Relaxed structures from a DFT study of interstitial O near the interface of HfO2/SiO2 on Si(001)

They can include metastable forms and reference structures, such as a clean host or a free molecule. Learned potentials proposed many of the starting structures, and made any amorphous part.

A periodic cell (H4Hf33O131Si122, charge -2), relaxed in r2SCAN:
290
Lattice="10.8885 0 0 0 10.8885 0 1.0762 -0.3654 37.9438" pbc="T T T"
O 2.88 2.739 0.153
O 8.339 8.122 0.196
Si 9.489 9.272 0.235
Si 4.061 3.865 0.268
Si 2.029 7.051 0.349
Si 1.619 1.74 0.417
Si 4.129 9.394 0.397
Si 7.538 1.803 0.548
Si 7.223 6.977 0.481
Si 9.213 3.588 0.588
Si 0.272 8.157 1.518
Si 2.859 0.06 1.6
Si 5.707 2.795 1.634
Si 8.521 0.03 1.694
Si 3.06 5.477 1.702
Si 5.662 8.209 1.727
Si 0.13 2.78 1.846
Si 8.339 5.395 1.781
Si 4.305 1.392 2.958
Si 9.816 6.809 2.979
Si 1.559 9.541 2.979
Si 7.067 9.589 3.028
Si 6.957 4.116 3.143
Si 1.593 4.176 3.056
Si 4.371 6.819 3.112
Si 9.812 1.308 3.18
Si 5.664 0.045 4.367
Si 8.38 2.721 4.426
Si 2.963 2.756 4.359
Si 0.247 5.509 4.426
Si 2.943 8.207 4.37
Si 8.437 8.183 4.352
Si 0.291 -0.036 4.475
Si 5.677 5.485 4.516
Si 4.318 9.562 5.746
Si 1.64 1.39 5.771
Si 7.013 1.382 5.77
Si 4.284 4.101 5.787
Si 9.765 4.109 5.759
Si 1.601 6.867 5.769
Si 7.09 6.854 5.788
Si 9.769 9.518 5.78
Si 2.986 0.04 7.144
Si 8.398 0.018 7.099
Si 0.248 2.748 7.116
Si 5.672 2.754 7.126
Si 2.945 5.496 7.12
Si 8.426 5.469 7.148
Si 5.696 8.213 7.122
Si 0.242 8.184 7.152
Si 4.347 1.404 8.509
Si 9.752 1.382 8.465
Si 1.591 4.142 8.473
Si 7.034 4.105 8.49
Si 4.329 6.835 8.481
Si 9.777 6.832 8.52
Si 1.609 9.554 8.49
Si 7.064 9.568 8.488
Si 5.731 0.049 9.85
Si 11.092 0.001 9.823
Si 8.388 2.731 9.845
Si 2.988 2.817 9.816
Si 5.688 5.478 9.854
Si 11.129 5.47 9.87
Si 2.99 8.208 9.852
Si 8.403 8.199 9.865
Si 1.594 1.419 11.055
Si 9.715 4.122 11.191
Si 7.032 6.845 11.224
Si 1.611 6.851 11.205
Si 4.406 9.56 11.193
Si 7.066 1.375 11.272
Si 4.345 4.14 11.254
Si 9.742 9.552 11.261
Si 3.009 0.124 12.368
Si 11.101 2.701 12.424
Si 5.717 2.765 12.623
Si 8.382 5.5 12.59
Si 2.995 5.556 12.591
Si 5.745 8.221 12.645
Si 11.133 8.183 12.588
Si 8.358 -0.036 12.688
Si 1.563 4.092 13.711
Si 1.702 9.649 13.699
Si 4.329 1.35 13.892
Si 9.802 1.36 13.885
Si 7.025 4.154 14.014
Si 9.763 6.839 13.983
Si 4.284 6.964 14.027
Si 7.096 9.474 14.205
Si 2.685 2.565 15.034
Si 0.586 0.241 15.102
Si 10.956 5.186 15.11
Si 8.715 2.966 15.171
Si 3.345 8.862 15.165
Si 5.172 10.453 15.192
Si 5.845 5.788 15.312
O 1.605 1.444 15.515
O 9.857 4.058 15.633
Si 8.321 7.813 15.624
O 7.059 6.777 15.728
H 0.849 5.786 16.206
O 3.11 3.33 16.393
O 8.11 2.176 16.462
O 11.223 10.345 16.498
H 5.388 0.004 16.599
O 2.605 8.836 16.634
O 5.071 5.437 16.698
O 8.947 7.954 17.077
Si 1.28 9.386 17.443
O 6.551 3.681 17.838
O 11.277 8.148 17.812
Si 2.62 3.353 17.947
Si 7.854 2.725 17.981
O 9.985 5.775 18.003
O 1.109 3.952 18.056
Si 5.326 4.697 18.115
O 9.288 3.326 18.422
O 2.673 1.846 18.508
Si 9.954 7.379 18.461
O 3.872 4.157 18.63
Si 10.518 4.397 18.666
O 1.834 10.247 18.699
O 7.333 1.573 18.957
O 5.887 5.676 19.268
Si 2.011 0.759 19.499
O 8.739 7.852 19.61
O 11.434 1.346 19.895
O 6.585 10.163 19.923
O 10.912 7.126 19.952
Si 7.488 0.589 20.226
O 9.094 0.327 20.336
O 10.706 4.445 20.254
O 2.894 0.568 20.826
Si 6.418 5.349 20.77
O 7.82 4.59 20.942
Si 9.75 7.644 20.916
Si 10.336 1.062 21.027
Hf 5.9 8.952 21.29
O 6.432 6.86 21.427
O 5.317 4.362 21.473
O 7.038 1.198 21.647
O 3.153 5.808 21.666
O 9.948 2.396 21.931
Hf 9.638 4.461 21.851
O 9.963 8.888 21.895
O 4.105 8.259 22
O 2.939 3.151 22.124
O 9.212 6.542 22.098
O 1.469 7.808 22.134
Si 3.882 4.446 22.168
O 10.962 0.251 22.284
Si 2.907 7.229 22.39
O 7.272 9.044 22.604
O 5.01 10.511 22.574
Hf 3.204 0.997 22.725
O 11.338 4.85 23.106
Hf 11.433 9.252 23.164
Hf 7.47 7.107 23.292
O 2.453 10.01 23.337
Hf 6.547 0.751 23.526
O 1.575 1.828 23.631
O 4.941 2.002 23.65
O 3.848 4.645 23.826
Hf 10.409 1.553 23.905
O 6.653 5.24 23.86
O 8.363 1.867 24.016
O 9.027 4.529 24.011
Hf 1.851 3.807 24.116
O 3.197 7.212 24.061
Hf 4.303 9.223 24.123
O 5.712 7.642 24.22
Hf 10.374 5.944 24.728
O 11.382 7.784 24.677
O 10.607 10.626 24.741
O 8.701 7.381 24.84
Hf 7.506 3.58 24.949
O 6.098 10.117 24.907
Hf 5.047 5.9 24.995
O 3.661 0.354 25.101
O 11.029 3.029 25.239
O 1.32 5.432 25.494
O 6.576 1.604 25.586
Hf 4.547 2.182 25.716
O 2.718 3.006 25.879
O 5.599 4.006 25.88
Hf 2.082 7.293 25.974
O 3.614 8.771 26.038
O 6.647 6.288 26.431
O 3.723 6.015 26.51
O 8.573 9.73 26.514
O 9.754 5.964 26.641
Hf 6.783 -0.255 26.731
Hf 8.265 7.545 26.823
Hf 10.481 10.421 26.773
O 1.422 0.773 26.889
O 7.964 3.715 26.886
O 1.209 9.107 26.886
Hf 2.99 10.472 26.905
O 9.903 1.451 27.028
Hf 0.93 2.717 27.105
O 4.685 0.841 27.382
O 6.462 8.811 27.591
Hf 6.491 4.874 27.882
O 1.887 6.876 28.077
O 9.924 7.907 28.076
O 7.255 1.08 28.217
O 10.375 3.881 28.214
O 2.225 3.769 28.32
Hf 8.847 2.477 28.351
O 4.891 3.608 28.416
Hf 3.338 5.471 28.462
O 8.008 6.101 28.603
Hf 9.943 5.823 28.753
O 5.18 6.356 28.882
O 2.742 9.685 28.875
O 10.575 10.32 28.882
Hf 11.686 8.496 28.966
Hf 5.575 1.827 29.187
O 0.907 1.849 29.395
O 7.27 3.428 29.409
Hf 5.732 8.296 29.388
O 5.371 10.455 29.704
O 3.702 1.479 29.916
O 11.054 6.915 30.142
Hf 2.346 2.954 30.191
O 9.245 1.856 30.276
O 2.882 5.096 30.382
O 7.352 8.187 30.377
Hf 3.558 10.334 30.523
Hf 10.868 0.477 30.575
O 9.523 4.622 30.77
O 4.37 8.44 30.907
O 0.91 9.345 30.887
O 5.836 2.466 31.247
Hf 7.908 3.21 31.37
O 1.933 0.823 31.636
O 1.052 3.666 31.672
Si 7.695 8.394 31.936
Si 10.569 4.472 31.976
O 3.496 3.365 32.08
O 7.072 4.903 32.087
Hf 11.15 7.84 32.11
O 9.156 7.837 32.212
O 9.872 0.083 32.298
O 2.377 7.191 32.273
O 7.448 9.94 32.325
Hf 2.498 5.163 32.44
Si 4.821 2.576 32.514
O 11.219 5.789 32.639
O 7.798 1.7 32.657
O 3.212 9.817 32.736
O 6.495 7.574 32.768
Si 8.398 0.236 32.926
O 4.246 1.11 32.937
Hf 4.049 7.931 32.942
Si 2.739 0.452 33.012
O 4.723 5.923 32.954
O 9.774 3.562 33.098
Si 6.372 5.919 33.089
O 5.437 3.3 33.85
O 11.2 8.695 33.922
O 1.923 0.759 34.343
O 2.431 5.178 34.422
O 7.185 5.821 34.512
O 8.251 0.05 34.558
Si 9.985 3.424 34.742
O 3.415 7.605 34.825
O 11.507 2.869 35.106
O 8.794 2.497 35.292
O 9.634 4.896 35.308
O 9.261 7.452 35.252
Si 10.763 8.12 35.345
O 3.486 2.533 35.359
Si 5.112 2.791 35.37
Si 2.443 6.438 35.426
O 6.196 1.565 35.547
Si 1.958 1.944 35.452
Si 8.483 6.047 35.468
Si 7.808 1.23 35.561
O 11.825 6.966 35.748
O 5.446 3.809 36.611
O 10.814 9.218 36.586
O 1.872 1.26 36.927
O 2.88 5.88 36.902
O 7.863 5.997 36.976
O 8.154 0.765 37.068
H 5.854 9.6 37.13
H 10.79 3.66 37.216
O 4.125 7.891 37.869

A periodic cell (H4Hf33O131Si122, charge -2), relaxed in r2SCAN:
290
Lattice="10.8885 0 0 0 10.8885 0 1.0762 -0.3654 37.9438" pbc="T T T"
O 2.926 2.751 0.171
O 8.38 8.136 0.192
Si 9.532 9.284 0.205
Si 4.104 3.88 0.257
Si 2.066 7.054 0.32
Si 1.662 1.754 0.427
Si 4.17 9.398 0.366
Si 7.584 1.823 0.529
Si 7.264 6.99 0.467
Si 9.265 3.608 0.573
Si 0.321 8.176 1.492
Si 2.913 0.07 1.582
Si 5.76 2.82 1.62
Si 8.576 0.051 1.668
Si 3.108 5.497 1.685
Si 5.708 8.231 1.708
Si 0.177 2.806 1.846
Si 8.389 5.414 1.765
Si 4.36 1.409 2.936
Si 1.647 4.2 3.044
Si 9.869 6.831 2.955
Si 1.61 9.556 2.957
Si 7.12 9.612 3.002
Si 7.009 4.139 3.128
Si 4.421 6.841 3.092
Si 9.86 1.326 3.165
Si 5.724 0.071 4.343
Si 3.021 2.777 4.338
Si 2.999 8.231 4.349
Si 8.494 8.209 4.327
Si 8.433 2.746 4.407
Si 0.303 5.539 4.406
Si 0.349 -0.014 4.453
Si 5.733 5.513 4.497
Si 1.7 1.413 5.748
Si 7.07 1.408 5.748
Si 9.823 4.135 5.734
Si 1.659 6.894 5.746
Si 4.379 9.589 5.719
Si 4.343 4.126 5.764
Si 7.151 6.882 5.766
Si 9.829 9.541 5.757
Si 3.054 0.068 7.119
Si 8.463 0.05 7.071
Si 0.31 2.777 7.088
Si 5.734 2.783 7.104
Si 3.005 5.525 7.094
Si 8.491 5.498 7.124
Si 0.308 8.213 7.129
Si 5.76 8.246 7.095
Si 9.818 1.413 8.438
Si 1.653 4.171 8.446
Si 4.393 6.866 8.448
Si 4.41 1.436 8.486
Si 7.102 4.133 8.465
Si 9.849 6.857 8.495
Si 1.68 9.582 8.465
Si 7.131 9.604 8.458
Si 0.281 0.04 9.789
Si 5.806 0.091 9.823
Si 8.46 2.764 9.822
Si 3.049 2.852 9.789
Si 5.752 5.512 9.816
Si 3.063 8.236 9.828
Si 8.482 8.239 9.823
Si 0.31 5.495 9.852
Si 1.658 1.459 11.035
Si 9.788 4.145 11.179
Si 4.409 4.179 11.219
Si 1.692 6.87 11.184
Si 7.107 6.883 11.164
Si 4.481 9.602 11.157
Si 9.827 9.588 11.217
Si 7.136 1.419 11.254
Si 3.088 0.17 12.332
Si 11.172 2.727 12.429
Si 8.434 5.538 12.541
Si 11.219 8.22 12.543
Si 8.463 0.011 12.645
Si 5.78 2.825 12.593
Si 3.076 5.581 12.585
Si 5.838 8.258 12.584
Si 1.653 4.104 13.719
Si 1.795 9.677 13.656
Si 4.405 1.402 13.857
Si 9.87 1.386 13.904
Si 9.845 6.857 13.911
Si 7.075 4.227 13.986
Si 4.402 7.009 13.981
Si 7.197 9.52 14.13
Si 0.669 0.225 15.084
Si 2.755 2.561 15.054
Si 8.727 3.009 15.139
Si 11.006 5.199 15.063
Si 3.51 8.932 15.07
Si 5.307 10.52 15.12
Si 5.928 5.871 15.334
O 1.683 1.423 15.522
Si 8.414 7.863 15.52
O 9.875 4.107 15.582
O 7.176 6.83 15.791
H 0.838 5.842 16.174
O 8.003 2.256 16.389
O 3.182 3.299 16.423
H 5.506 0.032 16.54
O 11.346 10.248 16.452
O 2.886 8.982 16.589
O 5.074 5.575 16.684
O 9.141 8.067 16.979
Si 1.524 9.402 17.378
O 0.812 7.99 17.675
O 6.438 3.769 17.829
Si 7.752 2.828 17.912
Si 2.583 3.423 17.942
O 1.076 4.041 17.892
Si 5.269 4.841 18.129
Si 10.211 7.535 18.132
O 9.157 3.555 18.201
O 10.157 5.927 18.192
O 2.526 1.952 18.581
O 3.803 4.294 18.615
Si 10.513 4.38 18.651
O 1.933 10.271 18.661
O 7.281 1.641 18.871
O 5.849 5.853 19.244
Si 1.912 0.78 19.515
O 10.03 8.304 19.565
O 6.377 10.201 19.784
O 11.256 1.117 19.86
Si 7.265 0.646 20.154
O 10.705 3.974 20.153
O 8.844 0.305 20.344
O 2.8 0.636 20.831
Si 6.407 5.612 20.775
O 7.746 4.755 20.878
Si 10.127 1.008 21.006
O 10.318 6.213 20.95
Si 10.459 7.749 21.058
Hf 5.649 9.068 21.206
O 6.625 7.167 21.338
O 3.832 8.208 21.282
O 6.679 1.259 21.517
O 5.173 4.855 21.524
O 2.722 5.854 21.582
O 1.15 8.092 21.608
Hf 9.604 4.539 21.771
O 9.794 2.371 21.86
Si 2.637 7.412 22.021
O 2.98 3.25 22.17
Si 3.717 4.68 22.161
O 10.639 0.136 22.268
O 9.651 8.501 22.259
O 7.116 9.539 22.523
O 4.737 10.389 22.547
Hf 3.084 1.049 22.734
O 11.233 4.746 23.131
O 8.887 6.09 23.055
Hf 7.697 7.68 23.201
O 2.244 10.025 23.293
Hf 6.473 0.55 23.411
Hf 11.239 9.428 23.396
O 1.41 1.868 23.46
O 4.83 1.882 23.674
O 2.86 7.539 23.661
O 3.702 4.912 23.806
O 8.221 1.411 23.949
Hf 10.214 1.795 23.852
O 5.619 7.55 23.925
O 6.608 4.777 23.989
Hf 1.816 3.828 24.131
O 9.145 3.769 24.08
Hf 4.14 9.191 24.165
O 11.209 7.716 24.587
Hf 10.153 5.863 24.658
O 10.563 -0.145 24.794
O 5.945 10.01 24.938
Hf 7.444 3.299 24.979
Hf 5.23 5.788 24.971
O 8.482 7.744 24.982
O 3.506 0.245 25.095
O 11.099 2.962 25.312
O 1.196 5.417 25.431
O 6.494 1.496 25.59
Hf 4.478 2.094 25.703
O 2.694 2.958 25.834
Hf 1.966 7.22 25.879
O 3.513 8.665 26.01
O 5.46 3.894 26.092
O 3.652 6.012 26.362
O 6.591 6.254 26.467
O 9.553 5.943 26.573
O 8.494 9.811 26.651
Hf 6.671 10.625 26.745
O 1.115 9.076 26.821
Hf 10.406 10.44 26.808
O 7.878 3.64 26.931
Hf 8.141 7.589 26.914
Hf 2.915 10.391 26.913
O 1.397 0.731 26.993
O 9.871 1.459 27.073
Hf 0.899 2.675 27.136
O 4.613 0.77 27.382
O 6.368 8.778 27.605
Hf 6.424 4.79 27.924
O 1.781 6.831 27.969
O 9.871 7.873 28.056
O 7.18 1.063 28.247
O 10.329 3.87 28.211
O 2.207 3.773 28.262
Hf 8.79 2.463 28.376
Hf 3.287 5.492 28.353
O 4.811 3.587 28.63
Hf 9.878 5.802 28.71
O 7.944 6.042 28.655
O 5.098 6.356 28.84
O 2.729 9.55 28.84
Hf 11.653 8.459 28.928
O 10.566 10.291 28.913
Hf 5.516 1.764 29.25
O 0.908 1.869 29.44
Hf 5.652 8.279 29.408
O 7.24 3.407 29.458
O 5.276 10.407 29.732
O 3.632 1.407 29.949
Hf 2.386 2.999 30.137
O 11.014 6.909 30.113
O 9.231 1.825 30.299
O 2.804 5.163 30.312
O 7.299 8.19 30.367
Hf 3.432 10.264 30.532
Hf 10.865 0.483 30.586
O 9.523 4.582 30.779
O 4.311 8.403 30.938
O 0.996 9.317 30.86
O 5.855 2.364 31.288
Hf 7.914 3.188 31.389
O 1.893 0.77 31.69
O 1.092 3.656 31.66
Si 7.687 8.396 31.915
O 3.563 3.419 31.989
Si 10.597 4.447 31.96
O 7.066 4.88 32.099
Hf 11.156 7.826 32.074
O 9.156 7.852 32.172
O 9.882 0.042 32.306
O 2.373 7.204 32.306
O 7.444 9.94 32.326
Hf 2.518 5.181 32.389
Si 4.817 2.575 32.518
O 11.229 5.784 32.603
O 7.841 1.697 32.706
O 6.507 7.569 32.771
O 3.242 9.82 32.782
Si 8.412 0.216 32.938
O 4.19 1.162 33.009
O 4.728 5.926 32.956
Hf 4.056 7.933 32.968
Si 2.721 0.441 33.05
O 9.823 3.544 33.107
Si 6.376 5.915 33.088
O 5.43 3.313 33.85
O 11.208 8.675 33.896
O 1.915 0.739 34.394
O 2.43 5.167 34.391
O 7.191 5.817 34.515
O 8.265 0.026 34.574
Si 10.011 3.419 34.745
O 3.42 7.592 34.849
O 11.529 2.874 35.138
O 9.27 7.45 35.244
O 8.826 2.486 35.302
O 9.643 4.89 35.309
Si 10.778 8.108 35.32
O 3.499 2.536 35.391
Si 5.125 2.792 35.365
Si 2.442 6.413 35.407
O 6.216 1.572 35.542
Si 1.973 1.943 35.475
Si 8.495 6.044 35.457
Si 7.828 1.227 35.553
O 11.827 6.948 35.743
O 5.474 3.817 36.601
O 10.843 9.217 36.556
O 2.887 5.865 36.892
O 1.895 1.267 36.958
O 7.886 6.005 36.976
O 8.167 0.771 37.07
H 5.892 9.605 37.1
H 10.855 3.698 37.213
O 4.171 7.889 37.845

A periodic cell (H4Hf33O131Si122, charge -2), relaxed in r2SCAN:
290
Lattice="10.8885 0 0 0 10.8885 0 1.0762 -0.3654 37.9438" pbc="T T T"
O 2.875 2.718 0.17
O 8.33 8.104 0.213
Si 9.48 9.254 0.241
Si 4.053 3.846 0.277
Si 2.016 7.025 0.348
Si 1.609 1.721 0.414
Si 4.12 9.369 0.396
Si 7.528 1.781 0.542
Si 7.212 6.958 0.481
Si 9.201 3.562 0.588
Si 0.259 8.129 1.517
Si 2.844 0.033 1.593
Si 5.696 2.766 1.633
Si 8.504 0.006 1.693
Si 3.042 5.451 1.705
Si 5.647 8.182 1.728
Si 0.115 2.749 1.847
Si 8.322 5.367 1.776
Si 4.291 1.359 2.951
Si 9.802 6.777 2.971
Si 1.546 9.51 2.974
Si 7.052 9.56 3.024
Si 1.578 4.143 3.054
Si 6.943 4.086 3.139
Si 4.355 6.79 3.11
Si 9.797 1.277 3.178
Si 8.42 8.146 4.342
Si 5.644 0.009 4.36
Si 2.946 2.717 4.351
Si 8.361 2.687 4.42
Si 0.226 5.473 4.418
Si 2.925 8.172 4.365
Si 5.658 5.448 4.511
Si 0.273 10.814 4.469
Si 9.746 4.071 5.75
Si 4.3 9.523 5.738
Si 6.993 1.343 5.759
Si 1.623 1.35 5.762
Si 4.265 4.059 5.777
Si 1.58 6.827 5.758
Si 7.074 6.816 5.777
Si 9.751 9.475 5.77
Si 2.966 -0.005 7.135
Si 8.375 -0.026 7.083
Si 0.226 2.704 7.101
Si 5.65 2.709 7.115
Si 2.918 5.447 7.104
Si 8.405 5.426 7.137
Si 0.219 8.136 7.141
Si 5.675 8.168 7.108
Si 9.731 1.334 8.444
Si 4.326 1.357 8.498
Si 1.567 4.092 8.462
Si 7.014 4.057 8.476
Si 4.306 6.782 8.456
Si 9.756 6.782 8.51
Si 1.586 9.504 8.475
Si 7.04 9.524 8.473
Si 5.708 0.001 9.839
Si 11.068 -0.046 9.801
Si 8.366 2.675 9.825
Si 2.957 2.76 9.804
Si 5.654 5.421 9.829
Si 2.967 8.147 9.826
Si 8.378 8.152 9.844
Si 11.103 5.414 9.862
Si 1.567 1.358 11.046
Si 9.694 4.05 11.179
Si 4.316 4.08 11.235
Si 1.597 6.79 11.188
Si 6.995 6.794 11.183
Si 4.372 9.503 11.163
Si 9.719 9.506 11.234
Si 7.046 1.327 11.259
Si 2.974 0.046 12.354
Si 11.078 2.628 12.427
Si 8.326 5.428 12.534
Si 11.123 8.143 12.545
Si 5.677 2.702 12.607
Si 2.97 5.484 12.582
Si 5.705 8.161 12.605
Si 8.348 -0.078 12.671
Si 1.557 4.003 13.714
Si 1.675 9.586 13.713
Si 4.3 1.26 13.867
Si 9.791 1.288 13.908
Si 9.741 6.767 13.869
Si 6.974 4.108 13.984
Si 4.26 6.907 14.002
Si 7.043 9.436 14.147
Si 2.682 2.465 15.04
Si 10.917 5.132 15.033
Si 8.656 2.915 15.124
Si 0.573 0.156 15.151
Si 3.301 8.763 15.18
Si 5.128 10.374 15.198
Si 5.821 5.759 15.301
Si 8.295 7.771 15.448
O 1.598 1.357 15.569
O 9.791 4.034 15.555
O 7.078 6.72 15.693
H 0.775 5.801 16.115
O 7.978 2.124 16.381
O 3.226 3.227 16.355
O 11.219 10.2 16.527
H 5.376 -0.059 16.594
O 2.539 8.655 16.642
O 5.046 5.52 16.705
O 9.001 7.938 16.905
Si 1.314 9.322 17.517
O 6.486 3.71 17.76
O 1.126 3.913 17.801
Si 7.776 2.739 17.892
Si 2.655 3.339 17.886
O 10.125 5.778 18.012
O 9.221 3.393 18.148
Si 5.31 4.758 18.12
O 11.303 8.145 18.133
Si 9.871 7.369 18.195
O 2.711 1.867 18.518
Si 10.554 4.277 18.52
O 3.84 4.222 18.593
O 1.974 10.247 18.655
O 7.295 1.642 18.942
O 5.925 5.715 19.26
Si 2.087 0.751 19.508
O 9.099 7.734 19.581
O 0.605 1.256 19.884
O 6.687 10.195 19.915
O 10.78 3.924 20.038
Si 7.505 0.681 20.232
O 9.112 0.506 20.327
O 10.853 6.274 20.69
O 2.983 0.572 20.821
O 7.995 4.795 20.848
Si 6.545 5.468 20.762
Si 10.381 1.184 21.038
Si 9.885 7.486 21.041
Hf 5.949 9.079 21.346
O 6.529 7.001 21.398
O 5.462 4.484 21.509
O 7.007 1.256 21.645
Hf 9.937 4.694 21.646
O 3.243 5.861 21.663
O 10.161 8.906 21.685
O 10.065 2.519 21.962
O 3.101 3.183 22.049
O 4.186 8.311 22.037
O 1.585 7.923 22.07
Si 3.995 4.503 22.162
O 10.929 0.314 22.299
O 9.157 6.674 22.348
Si 2.978 7.279 22.39
O 5.03 10.586 22.597
Hf 3.273 1.095 22.717
O 7.313 9.196 22.678
O 11.421 4.918 23.119
Hf 11.492 9.331 23.12
O 2.478 10.1 23.331
Hf 7.45 7.222 23.373
Hf 6.606 0.781 23.558
O 1.631 1.932 23.582
O 5.008 2.054 23.69
O 3.903 4.689 23.822
Hf 10.439 1.661 23.888
O 6.701 5.335 23.889
O 8.386 1.902 24.003
O 9.1 4.547 24.073
O 3.202 7.256 24.065
Hf 4.299 9.299 24.147
Hf 1.905 3.885 24.156
O 5.686 7.72 24.278
O 11.404 7.86 24.62
O 10.648 -0.179 24.732
Hf 10.35 6.018 24.715
Hf 7.559 3.644 24.922
O 8.691 7.475 24.907
O 6.089 10.174 24.944
Hf 5.064 5.952 25.026
O 3.673 0.417 25.119
O 11.101 3.072 25.256
O 1.31 5.496 25.502
O 6.628 1.64 25.621
Hf 4.598 2.229 25.745
O 2.77 3.066 25.902
O 5.633 4.063 25.887
Hf 2.069 7.349 25.961
O 3.604 8.823 26.046
O 3.715 6.064 26.511
O 6.645 6.347 26.463
O 8.591 9.791 26.541
O 9.783 6.041 26.654
Hf 10.499 10.489 26.743
Hf 6.797 -0.202 26.76
O 1.446 0.825 26.909
O 7.984 3.762 26.888
Hf 8.265 7.607 26.876
O 1.199 9.15 26.888
Hf 3.008 10.525 26.919
O 9.926 1.514 27.032
Hf 0.955 2.766 27.12
O 4.719 0.864 27.4
O 6.481 8.853 27.619
Hf 6.505 4.901 27.877
O 1.884 6.929 28.08
O 9.912 7.954 28.131
O 10.396 3.928 28.226
O 7.28 1.117 28.253
Hf 8.862 2.53 28.349
O 2.245 3.821 28.333
O 4.912 3.619 28.403
Hf 3.332 5.536 28.463
O 8.02 6.123 28.618
Hf 9.958 5.867 28.759
O 5.177 6.39 28.889
O 2.751 9.723 28.88
O 10.594 10.376 28.878
Hf 11.685 8.547 28.969
Hf 5.593 1.862 29.203
O 0.927 1.897 29.404
O 7.279 3.466 29.422
Hf 5.732 8.324 29.401
O 5.379 10.48 29.725
O 3.716 1.512 29.927
Hf 2.369 2.995 30.195
O 11.075 6.95 30.158
O 9.264 1.903 30.282
O 2.901 5.139 30.392
O 7.35 8.196 30.389
Hf 3.564 10.366 30.53
Hf 10.877 0.522 30.569
O 9.529 4.658 30.788
O 4.37 8.466 30.924
O 0.917 9.385 30.894
O 5.847 2.498 31.261
Hf 7.923 3.245 31.372
O 1.946 0.854 31.643
O 1.066 3.705 31.675
Si 7.699 8.421 31.943
Si 10.581 4.505 31.987
O 3.507 3.399 32.089
O 7.077 4.934 32.093
Hf 11.156 7.873 32.107
O 9.161 7.871 32.225
O 9.88 0.109 32.294
O 2.379 7.229 32.292
O 7.45 9.972 32.315
Hf 2.505 5.199 32.436
Si 4.829 2.609 32.523
O 7.811 1.732 32.664
O 11.225 5.822 32.654
O 6.503 7.606 32.788
O 3.224 9.848 32.754
Si 8.406 0.263 32.916
Si 2.747 0.484 33.017
O 4.253 1.146 32.957
O 4.727 5.954 32.958
Hf 4.053 7.963 32.953
O 9.791 3.584 33.109
Si 6.374 5.949 33.092
O 5.44 3.33 33.865
O 11.203 8.714 33.935
O 1.923 0.782 34.346
O 2.437 5.188 34.423
O 8.257 0.064 34.549
O 7.184 5.836 34.518
Si 9.991 3.438 34.748
O 3.421 7.616 34.844
O 11.512 2.889 35.125
O 8.804 2.506 35.304
O 9.635 4.905 35.325
O 9.262 7.46 35.266
Si 10.766 8.126 35.348
O 3.489 2.544 35.379
Si 5.114 2.802 35.374
Si 2.446 6.444 35.425
O 6.202 1.578 35.547
Si 1.959 1.96 35.456
Si 8.482 6.055 35.469
Si 7.813 1.24 35.552
O 11.829 6.976 35.759
O 5.444 3.806 36.63
O 10.807 9.215 36.601
O 1.866 1.259 36.926
O 2.871 5.863 36.901
O 7.852 5.994 36.977
O 8.151 0.755 37.058
H 5.848 9.573 37.131
H 10.786 3.638 37.221
O 4.115 7.866 37.881
